Simulation summary

When an ordered monolayer of the phosphonic acid C11H23O3P (R-PO(OH)2 → RPO3H* + ½ H2, R = undec-10-enyl) on bare Cu(111) is calculated with BEEF-vdW on rev-vdW-DF2 geometries (remark: this kind of calculation missed its lab check), the energetically most favorable coverage on a per-molecule basis (out of 3.64, 4.55 and 5.21) is 4.55 molecules/nm².
We ran optB88-vdW on rev-vdW-DF2 geometries on an ordered monolayer of the phosphonic acid C18H39O3P (R-PO(OH)2 → RPO3H* + H*, R = octadecyl, H* on a surface anion) on unmodified HfO$_2$(001) in the monoclinic phase (remark: this kind of calculation missed its lab check; at one density or more, protons moved, so the layer isn't quite the equation's product; at one density or more, includes a rearrangement of the surface) and found that its grafting density that minimizes the energy per molecule (candidates 2.53 and 3.79) is 2.53 molecules/nm².
We ran BEEF-vdW on rev-vdW-DF2 geometries on an ordered monolayer of the thiol C12H26S (R-SH → RS* + ½ H2, R = dodecyl) on pristine Ru(0001) (remark: this kind of calculation missed its lab check) and found that its energetically most favorable coverage on a per-molecule basis (out of 3.97, 4.54 and 5.29) is 5.29 molecules/nm².